Calculations on monoclinic BaY<sub>2</sub>Ge<sub>3</sub>O<sub>10</sub> in P2<sub>1</sub>/m with r2SCAN yield a distance to the next valence band of 0.00 eV.
Calculations on Ba3PbHf2O9 in P-3m1 with r2SCAN yield a distance to the next valence band of 0.00 eV.
With r²SCAN+rVV10, we obtain for cubic tin antimonide Sn<sub>3</sub>Sb<sub>4</sub> in P-43m a distance to the next valence band of 0.00 eV.
With r2SCAN, we obtain for tetragonal thallium barium lanthanum fluoride TlBa<sub>2</sub>LaF<sub>8</sub> in I-4m2 a distance to the next valence band of 1.78 eV.
Calculations on trigonal K<sub>2</sub>S<sub>2</sub>O<sub>6</sub> (potassium dithionate) in P321 with r2SCAN yield a distance to the next valence band of 0.00 eV.
With r²SCAN+rVV10, we obtain for orthorhombic AgGaTeSe in I2<sub>1</sub>2<sub>1</sub>2<sub>1</sub> a distance to the next valence band of 0.01 eV.
Calculations on trigonal potassium bismuth tin selenide K<sub>2</sub>Bi<sub>2</sub>SnSe<sub>6</sub> in P-31m with r²SCAN+rVV10 yield a distance to the next valence band of 0.33 eV.
With r²SCAN+rVV10, we obtain for CsLiSnAs2 in C2/m a distance to the next valence band of 0.23 eV.
Calculations on PbBiO(PO4) in P-1 with r2SCAN yield a distance to the next valence band of 0.02 eV.
Calculations on Ra2HfSe2S2 in I4/mmm with r²SCAN+rVV10 yield a distance to the next valence band of 0.05 eV.
With r²SCAN+rVV10, we obtain for triclinic C<sub>17</sub>H<sub>14</sub>O<sub>3</sub>S<sub>2</sub> in P-1 a distance to the next valence band of 0.00 eV.
With r2SCAN, we obtain for monoclinic silver aluminum fluoride Ag<sub>4</sub>AlF<sub>7</sub> in C2/m a distance to the next valence band of 0.00 eV.